VSnS4 (space group P-3m1) was studied in HSE06+D3(BJ), where its largest on-site spin moment equals 1.116 μ_B.